Calculated properties

Q: What does HSEsol give for WTiZrSnS8 (P-1, no. 2)?
A: The electronic density of states near the Fermi level (within about 0.4 eV) is 0.253 states/eV per atom.

Q: What does HSE06+D3(BJ) give for Sr2IrNi (R3m)?
A: The formation enthalpy is 0.0 eV atom⁻¹.

Q: What does HSE give for Ta2Tl intermetallic (I4/mmm, no. 139)?
A: The lowest zone-center optical phonon frequency (negative if imaginary) is 111.4 1/cm.

Q: What does GGA-PBEsol give for ZnCd5S4Te2 (P1, no. 1)?
A: The K_0 is 55 GPa.

Task: estimate the HSE06+D3(BJ) result for W3MoS3Se5 (P3m1, no. 156) (remark: without LO-TO splitting).
Answer: highest-frequency Γ mode without LO–TO splitting 446 1/cm

Q: What does GGA-PBEsol give for Ge2BiSbSe5 (Cm, no. 8) (+1% uniaxial strain along [100], other dimensions held) (remark: without LO-TO splitting)?
A: The highest-frequency Γ mode without LO–TO splitting is 186 1/cm.

Task: estimate the HISS result for FeCoNi2 intermetallic (P4/mmm, no. 123) (remark: doubtful: it relaxed to a cell whose proportions differ from the given one's by over 8%).
Answer: lowest zone-center optical phonon frequency (negative if imaginary) 209.7 1/cm

Task: estimate the r²SCAN result for Hf3TaC2N2 (Cmmm, no. 65) (on the lattice of Hf3ZrC2N2).
Answer: electronic density of states near the Fermi level (within about 0.2 eV) 0.279 states/eV per atom

Q: What does GGA-PBEsol give for AuAgIn2 intermetallic (Pm, no. 6) (remark: doubtful: it relaxed to a cell whose proportions differ from the given one's by over 8%)?
A: The lowest zone-center optical phonon frequency (negative if imaginary) is 47.29 1/cm.

Q: What does PET-OMAD-S (machine-learned potential) give for BaMg3C4N8 (R-3m)?
A: The elastic tensor component C44 is 13.32 GPa, the frequency of the highest optical mode at Γ in the computed cell is 2072 1/cm and the ν (Hill average) is 0.339.

Task: estimate the GGA-PBEsol result for NiLuZn (P-62m).
Answer: elastic tensor component C33 122.9 GPa, elastic tensor component C44 54.99 GPa, ν (Hill average) 0.392, longitudinal acoustic velocity (polycrystalline average) 3.717 km s⁻¹, transverse sound velocity v_t of the polycrystalline aggregate 1.569 km s⁻¹ and θ_D^el 208.2 K

Q: What does vdW-DF-cx give for n = 2 Ruddlesden–Popper Ba3Hf2S7?
A: The orientationally averaged effective hole mass (harmonic average) is 0.799 mₑ.